{"formula": "an O vacancy with added 2 H near the interface of amorphous ZrO2 on amorphous SiO2", "case": "0.3 Å into the amorphous ZrO2 from interface 1", "xc": "r²SCAN", "remark": "one site in one model; a metastable level in HSE06; the same calculation in HSE06 missed its lab check", "(+1/0) charge transition level above the VBM of amorphous ZrO2 [eV]": 1.09}
{"formula": "SnSSe monolayer on a GaSe monolayer in AbbA CbA stacking, with SnSSe ordered Se-Sn-S from the bottom", "case": "sites lettered from the bottom, anions in capitals, strained to a common lattice", "xc": "HSE06-D3(BJ) on r²SCAN+rVV10 geometries", "remark": "not checked against measurements; sensitive to the layer spacing, which this method didn't relax", "stacking energy relative to AbbA BaC [meV per unit cell]": -3.16}
{"formula": "Si(100)-(2×1), with one NH2 and one H on each dimer, and every NH2 on the same side of the row", "case": "recoil ejection of Si from the surface, kick along the outward normal to the Si atom, which has 4 Si-Si bonds to the surface and lies 3.49 Å below the highest atom, 1.18 nm² cell at 0 K", "xc": "HSE06 on r²SCAN geometries", "remark": "the same calculation in r2SCAN missed its lab check on differences between elements' cohesive energies", "unrelaxed binding energy of Si (cost of removal as a neutral atom, all atoms fixed) [eV]": 9.08}
{"formula": "initially bare β-Si3N4(10-10), then modified (2 N replaced by 3 O: 0.8 per nm²)", "case": "recoil ejection of O from the surface, kick along the outward normal to the O atom, which has 2 O-Si bonds to the surface and is outermost, 1.32 nm² cell at 0 K", "xc": "r²SCAN+rVV10 on r²SCAN geometries", "remark": "not checked against measurements", "unrelaxed binding energy of O (cost of removal as a neutral atom, all atoms fixed) [eV]": 8.44}
{"formula": "the aqueous cleavage of the Si-O bond of Si(CH3)3-OH (a cluster model of a low-k organosilicate) by OH⁻", "case": "3 further explicit waters, etchant at 1 mol/L, associative path", "xc": "LC-ωPBE-D3(BJ)/SMD//B3LYP-D4", "remark": "this method missed its lab check; the change with temperature is unreliable", "log₁₀(k_TST/s⁻¹) per bond (80 °C, [etchant] = 1 M)": -1.3}
{"formula": "4-atom Re cluster on a free-standing MoS2 monolayer with 1/16 of the top-layer S atoms removed", "case": "unreacted with the surface", "xc": "rev-vdW-DF2", "remark": "the same calculation in r2SCAN+rVV10 missed its lab check; rests on an intact structure that is metastable against reacting with the surface; the flat form isn't level", "E_upright/heaped − E_flat [eV]": -1.74}
{"formula": "WC", "sg": "P-6m2", "case": "Pd dissolved, rich limits set by the pure elements or spontaneous vacancies, ignoring other compounds", "xc": "optB86b-vdW on r²SCAN geometries", "remark": "not checked against measurements", "equilibrium interstitial diffusion activation energy Q in the W-rich limit, measured from its lowest-energy site [eV]": 9.28, "equilibrium interstitial diffusion activation energy Q in the C-rich limit, measured from its lowest-energy site [eV]": 9.77}
{"formula": "In-Ga-Zn oxide (amorphous, 4:1:1 metal atomic ratio)", "case": "O atom (bonded to 3 In; 2.63 Å from the defect) at an O vacancy holding one H (charge -1; as H on metal; the missing O was bonded to 1 In and 2 Ga; nearest metals Ga at 1.6 Å, In at 1.7 Å, Ga at 2.1 Å, In at 3.5 Å and In at 3.6 Å)", "xc": "r²SCAN", "remark": "such values missed their lab check; a learned potential made the glass; it may ionize in a larger cell; metals trap two of the electrons, and in HSE06 such forms are almost never as stable as charge +1", "¹⁷O QCC (C_Q) [MHz]": 4.77, "electric field gradient asymmetry parameter": 0.40}
{"formula": "reaction Ni(Me-amd)2* → Ni(CH3NC(CH3)NCH2)(Me-amd)* + H* on Ni/Si-terminated NiSi(111) precovered with 2.6 N(CH3)2 per nm²", "case": "1.54 nm² cell, Me-amd: N,N'-dimethylacetamidinate", "xc": "harmonic transition-state theory on RPBE//rev-vdW-DF2", "remark": "the surface itself rearranges; a bond is so stretched that an adsorbate may be little more than its pieces; the layer rearranges into a higher form than its reference, and a lower one may exist; only an estimate, as no saddle converged; may be too fast, as any rise to the separated fragments isn't counted; the reactant is unbound in this method, so this means little", "log10 of the rate constant of the forward reaction in s⁻¹ at 200 °C": -0.5, "log10 of the rate constant of the forward reaction in s⁻¹ at 300 °C": 1.9, "log10 of the rate constant of the forward reaction in s⁻¹ at 400 °C": 3.6}
{"formula": "In-Ga-Zn oxide (amorphous, 3:2:1 metal atomic ratio)", "case": "O atom (neighbours Ga at 1.86 Å (which has 4 O), Zn at 1.92 Å (4 O), In at 2.15 Å (5 O); 2.91 Å from the defect) at an O vacancy (charge 0; the missing O was bonded to 3 In; nearest metals In at 1.7 Å, In at 2.0 Å, In at 2.3 Å, Ga at 3.0 Å and Ga at 3.5 Å)", "xc": "LAK ΔSCF on r²SCAN geometries", "remark": "not checked against measurements; a learned potential made the glass", "oxygen 1s core-level binding energy minus its mean value in the film without defects [eV]": 0.03}
{"formula": "single Na atom adsorbed on Pd(111)", "xc": "GGA-PBEsol", "remark": "the same calculation in r2SCAN+rVV10 missed its lab check on metal adatoms", "adatom adsorption energy, E_ads = E(slab+atom) − E(slab) − E(atom) [eV]": -2.716}
{"formula": "amorphous In-Ga-Zn oxide (In:Ga:Zn = 2:1:3)", "case": "O atom (bonded to 1 In, 1 Ga and 2 Zn; 2.82 Å from the defect) at interstitial H (charge -1; as H on metal; nearest metals Zn at 1.7 Å, Zn at 1.7 Å, Zn at 2.5 Å, Zn at 2.7 Å and In at 3.0 Å)", "xc": "HSE06 on r²SCAN geometries", "remark": "such values missed their lab check; a learned potential made the glass; usually not the lowest form at this charge; includes a lasting rearrangement of the glass", "¹⁷O QCC (C_Q) [MHz]": 1.95}
{"formula": "RhCp(CO)2 adsorbed on Rh(211) precovered with 7.9 NH per nm²", "case": "1.78 nm² cell", "xc": "r²SCAN+rVV10//rev-vdW-DF2", "remark": "the same calculation in rev-vdW-DF2 missed its lab check on clean surfaces; an adsorbate's ring lies on the surface, and has nearly left its metal; the slab's lower magnetic state isn't used", "E_ads (negative if bound) [eV]": -3.75}
{"formula": "cubic Y2O3", "case": "fluorine–zirconium complex (F_O–Zr_Y), in its lowest form at each charge", "xc": "HSE", "remark": "the supercell may bias an open shell's anisotropy; not checked against measurements", "minimum dE_f/dε over defect orientations for biaxial tensile strain in the (001) plane, q = -1, EF at the VBM [meV/%]": -59, "max. slope of formation energy vs. (001) biaxial tensile strain across orientational variants of the defect, q = -1, EF = VBM [meV/%]": -22, "rate of change of the formation energy with uniaxial-stress tensile strain along [110], q = -1, Fermi energy at the valence band edge, lowest value over orientations [meV/%]": -47, "strain coefficient of the formation energy (tension positive) for uniaxial loading along [110] with free lateral relaxation, most positive over orientations, charge -1, Fermi level at EV [meV/%]": 23}
{"formula": "lone O ad-atom directly on TiC(100), with no layer in between", "xc": "RPBE", "remark": "the same calculation in r2SCAN+rVV10 missed its lab check on barriers", "ΔE_hop, easy direction [eV]": 1.372}
{"formula": "wurtzite ZnO", "sg": "P63mc", "case": "platinum incorporated on the zinc sublattice, net spin 0 μB at charge 0 and 1 μB at charge -1, in a metastable form at charge 0", "xc": "r²SCAN + one-dimensional multiphonon theory with HSE06 coupling", "remark": "one charge would lose its carrier to a band; such values missed their lab check badly, and real capture can be far faster", "direct MPE electron capture cross section at 300 K (initial charge 0) [cm²]": 5.2e-17}
{"formula": "wurtzite BeO", "case": "fluorine–lithium complex (F_O–Li_Be), charge 0, atom: F with 3 Be at 1.74 to 1.78 Å and 1 Li at 1.85 Å, part of the defect", "xc": "PBEsol ΔSCF on r²SCAN geometries", "remark": "such values missed their lab check, which had only other elements", "ΔEB(F 1s) relative to F_O (q = +1) [eV]": -0.60}
{"formula": "a-HfO2 (6.7 OH/nm²)", "case": "O atom (in CH4AlO; bonded to H and Al, and to Hf of the surface; accepting an H bond from O, donating an H bond to O) of the adsorbed product of the step O-AlMe2* + H2O → O-AlMe(OH)* + CH4 (earlier: AlMe3 monomer binds at O-H and loses Me as CH4), coverage 0.84 per nm²", "xc": "r²SCAN ΔSCF on r²SCAN+rVV10 geometries", "remark": "its lab check passed, but had no case like this; one small patch, and a learned potential made the glass; the product may have lower forms", "binding energy Eb of the oxygen 1s level with respect to the vacuum level of the surface without adsorbates (calibrated to one measured line) [eV]": 536.51, "O 1s core-level shift with respect to the substrate line [eV]": 2.16, "initial-state contribution to the O 1s core-level shift relative to the substrate peak [eV]": 0.96, "final-state (screening) contribution to the O 1s binding energy shift from the substrate line [eV]": 1.20}
{"formula": "Pd_Ti defect 4.0 Å beneath the Al-terminated (110) surface of Al3Ti", "xc": "r²SCAN+rVV10 on rescaled rev-vdW-DF2 geometries", "remark": "the same calculation in rev-vdW-DF2 missed its lab check on pure metals", "substitutional energy of Pd at the Ti site (μ_Pd and μ_Ti from the pure solids) [eV]": 0.04}
{"formula": "alpha-Al2O3", "sg": "R-3c", "case": "gallium–lanthanum complex (Ga_Al–La_Al), charge +1, spin 1/2, about C1 symmetry, nucleus: Al with 6 O at 1.79 to 2.04 Å, 2.0 Å from the atom with the most spin", "xc": "r²SCAN on HSE06 geometries", "e²qQ/h of ²⁷Al [MHz]": 5.26, "spin-up minus spin-down electron count in the atom's Voronoi cell [electrons]": -0.006}
{"formula": "bare Ta(110) substrate", "case": "ordered monolayer of the thiol C11H24OS (R-SH → RS* + ½ H2, R = 11-hydroxyundecyl)", "xc": "r²SCAN+rVV10 on rev-vdW-DF2 geometries", "remark": "this kind of calculation missed its lab check", "most stable coverage by energy per molecule (among 3.72, 4.35 and 5.21) [molecules/nm²]": 3.72}
{"formula": "AlSb", "sg": "F-43m", "case": "Te substituting for Sb at the Al core of a 30° Shockley partial, Burgers vector 1/6⟨112⟩, line along ⟨110⟩, glide plane (111), core structure: glide set, with its core atoms paired along the line, one defect per 17.5 Å of line", "xc": "HSE06 on r²SCAN geometries", "remark": "the same calculation in r2SCAN missed its lab check in Si; includes the potential of a charged line, which depends on the cell", "segregation energy to the dislocation for charge state +1, sign chosen so that positive means attraction [eV]": 0.35}
{"formula": "the reaction Ir(acac)3* → Ir(CH3C(O)CC(CH3)O)(acac)2* + H* on Ir(211) precovered with 5.5 NH per nm²", "case": "1.82 nm² cell, acac: acetylacetonate", "xc": "RPBE//rev-vdW-DF2", "remark": "the layer rearranges into a higher form than its reference, and a lower one may exist; the search may have missed a lower arrangement of the layer; any barrier to entering the layer is left out", "transition-state energy relative to the gas-phase reactant [eV]": 2.94}
{"formula": "amorphous gallium zinc oxide with an atomic Ga:Zn ratio of 1:5", "case": "O atom (bonded to 4 Zn; 1.91 Å from the defect) at interstitial H (charge +1; as a hydroxyl; nearest metals Zn at 2.4 Å, Zn at 2.5 Å, Zn at 2.6 Å, Zn at 2.8 Å and Zn at 2.8 Å)", "xc": "LAK on r²SCAN geometries", "remark": "such values missed their lab check; a learned potential made the glass", "¹⁷O QCC (C_Q) [MHz]": 4.04}
{"formula": "In-Ga-Zn oxide (amorphous, 1:3:6 metal atomic ratio)", "case": "Zn atom (bonded to 4 O; 2.20 Å from the defect) at interstitial H (charge -1; as a hydroxyl; nearest metals Zn at 2.2 Å, Zn at 2.4 Å, Ga at 2.4 Å, Zn at 2.7 Å and Zn at 2.8 Å)", "xc": "LAK on r²SCAN geometries", "remark": "such values missed their lab check; a learned potential made the glass; metals trap two of the electrons, and in HSE06 such forms are almost never as stable as charge +1; includes a lasting rearrangement of the glass; the sign means little, as η is near 1", "⁶⁷Zn quadrupolar coupling constant C_Q [MHz]": -18.0}
{"formula": "Co", "sg": "P63/mmc", "case": "in shear on (10-10) along [0001], other stresses relaxed", "xc": "r²SCAN", "shear force per unit deformed area at 8.8% shear strain [GPa]": 3.96, "shear force per unit deformed area at 9.2% shear strain [GPa]": 3.94, "shear force per unit deformed area at 9.6% shear strain [GPa]": 3.78}
{"formula": "an extra Co atom in amorphous silicon oxycarbide with 9% C and no H", "case": "mean over cells' lowest sites", "xc": "r²SCAN", "remark": "not checked against measurements; the glass is a bond-switching model", "(2+/1+) thermodynamic transition level above the valence band edge [eV]": 1.33, "(1+/0) thermodynamic transition level above the valence band edge [eV]": 2.37, "(0/1-) thermodynamic transition level above the valence band edge [eV]": 3.65}
{"formula": "the gas-phase reaction ZnCl2(AsH3) → ZnCl2 + AsH3", "xc": "a collision-limit estimate on ωB97M-V//PBE0-D3(BJ)", "remark": "not checked against measurements; at the collision or kT/h limit", "upper-limit estimate of log10(k∞ / s⁻¹) at T = 400 °C": 13.1}
{"formula": "CH3NCH adsorbed on Si-terminated IrSi(011) (axes b < a < c) precovered with 7.6 Si per nm²", "case": "1.57 nm² cell", "xc": "rev-vdW-DF2", "net QTAIM charge on the adsorbate [e]": -1.77, "adsorption-induced work function shift Δφ [eV]": -0.34, "highest harmonic vibrational frequency of the adsorbate [cm⁻¹]": 2998}
{"formula": "zinc-blende ZnSe", "sg": "F-43m", "case": "Cl on Se's site next to interstitial H, charge 0, atom: Zn with 1 H at 1.69 Å, 3 Se at 2.44 to 2.63 Å and 1 Cl at 2.94 Å, 1.7 Å from the defect", "xc": "HSE06 ΔSCF on r²SCAN geometries", "remark": "such values missed their lab check, which had only other elements", "Zn 2p core-electron binding energy shift (ΔCEBE) relative to the pristine lattice [eV]": -0.05}
{"formula": "B-Nb2O5", "sg": "C2/c", "case": "As on O's site, on the 8f site with 2 Nb neighbours at a mean 1.94 Å, in the growth that favours it most, with chemical potentials relative to the elements of 0 eV for As and -3.19 eV for O", "xc": "r²SCAN with HSE06 band edges", "remark": "not checked against measurements", "formation energy (charge +2, Fermi level at VBM) [eV]": -2.58}
{"formula": "Si4O5N2 on Si(001)", "case": "Si dangling bond (backed by three Si, a model of the Pb1 centre) with Sb in place of the Si near the interface, 1.1 Å into the Si from interface 2", "xc": "r²SCAN", "remark": "one site in one model; not checked against measurements", "passivation reaction energy (negative if exothermic) exchanging atoms with rhombohedral Sb and Si (Fermi level at mid-gap of Si) [eV]": -0.65}